Calculations on B4As3N (P-43m, No. 215) with PBEsol+D3(BJ) yield an enthalpy of mixing ΔH_mix from the F-43m end members BN and BAs of 440.5 meV/atom.